DFT results

With ωB97X-D3(BJ), we obtain for the gas-phase reaction Hf(MeCp)2(CH3)2 + cyclo[OSiH2OSiH2] → Hf(OSiH2OSiH2(cyclo[C(CH3)CHCHCHCH]))(MeCp)(CH3)2 (second reactant: a molecular model of a siloxane ring of two Si; surface modeled: silica) a Hf-C distance (broken bond, in the product) of 4.16 Å, a Hf-C Mayer bond order (broken bond, in the product) of 0.02, a Hf-O distance (new bond in the product) of 1.96 Å, a Hf-O Mayer bond order (new bond in the product) of 0.94, a Si-C distance (new bond in the product) of 1.90 Å and a Si-C Mayer bond order (new bond in the product) of 0.86. Calculations on the transition state of the gas-phase reaction Hf(CH3O)3Cp + SiH(OSiH3)3 → Hf(Si(OSiH3)3)(CH3O)3 + CpH (singlet path; second reactant: a molecular model of a hydride; surface modeled: silica) with ωB97X-D3(BJ) (remark: another of the model's groups binds in the highest saddle, which may lie too low) yield a Hf-C distance (breaking bond) of 2.65 Å, a Hf-C Mayer bond order (breaking bond) of 0.72, a H-Si distance (breaking bond) of 2.58 Å, a H-Si Mayer bond order (breaking bond) of 0.03, a Hf-Si distance (forming bond) of 2.75 Å and a Hf-Si Mayer bond order (forming bond) of 0.83.